Compound & Symmetry & System & Theory & Remark & Result & measured \\
\hline
Mn4Al11 & P-1, No. 2 & substitutional zinc impurity at the aluminum site (site 3 of 6), 1 in 22 & DFT-PBEsol & - & net spin moment of the cell 3 μB; largest spin moment on one atom 1.279 μB & - \\
SnPtS2Se2 & Pm & sheet, 1 layer & rev-vdW-DF2 & doubtful: it includes the strain energy of another functional's geometry & formation energy -0.32 eV/atom & - \\
CdI2-type platinum diselenide & - & 2D sheet, 3 layers & PBE+D3(BJ) & - & mean distance to the nearest neighbour 2.521 Å; height between the outermost atoms 12.41 Å; mean spacing of the layers 4.897 Å & - \\
carbon (C) & - & germanium substitutional in a sheet, 1 in 32 & DFT-HSE06 & - & computed widest gap near the Fermi level 0.542 eV; computed gap between filled and empty levels 0.542 eV & - \\
HfSnSe4 & - & 2D sheet & DFT-PBEsol & - & lattice constant a 3.731 Å; lattice constant b 6.619 Å; mean distance to the nearest neighbour 2.674 Å; height between the outermost atoms 3.167 Å; mean distance from Hf to its 6 nearest neighbours 2.672 Å & - \\
NaBi & P4/mmm & - & LDA+SOC & - & density of states within about 0.2 eV of the Fermi level 0.347 states/eV per atom & - \\
CdI2-type platinum dioxide & - & 2D sheet, 1 layer & PBE0@PBE & - & electron affinity 4.60 eV & - \\
In2GaAl2As5 & R3m, No. 160 & (11-20) facet, 6.2 Å film & PET-OMat-S (machine-learned potential) & - & surface energy 0.56 J/m2 & - \\
PtPdSi2 & Pmn2_1, No. 31 & - & PET-OMat-S (machine-learned potential) & without LO-TO splitting & highest zone-center phonon frequency 396 cm-1 & - \\
ordered W0.5Mo0.5Te2 & Cm, No. 8 & - & SevenNet-0+D3(BJ) (machine-learned potential) & - & formation energy -0.25 eV/atom & - \\
D023 zirconium trialuminide & - & (100) facet, 6.0 Å film & DFT-r2SCAN & - & work function 4.38 eV & ZrAl3 (phase not stated): work function 3.31 eV (1400 K, approximate) \\
bulk Janus 3R-MoSSe & - & 2D sheet, 4 layers & PW91 & doubtful & electron affinity 5.74 eV & - \\
tin dioxide (SnO2) & P3_221, No. 154 & (0001) facet, 10.4 Å film & DFT-PBE & - & electron affinity 5.49 eV & SnO2 (P42/mnm): electron affinity 4.8 eV \\
Sr2ZrTiO6 & I4/m, No. 87 & - & DFT-PBE & - & volume 13.2 Å³/atom & - \\
Sb4Se3STe2 & Pm, No. 6 & - & DFT (LDA) & doubtful: it includes the strain energy of another functional's geometry & energy of mixing from Sb2Se2Te and Sb2S2Te in the R-3m structure 0.036 meV/atom & - \\
MgZnO2 & P3m1 & neutral O vacancy (next to 1 Mg and 3 Zn), 32-atom cell, from the pure elements & RPBE+D4 & - & formation energy 4.40 eV & - \\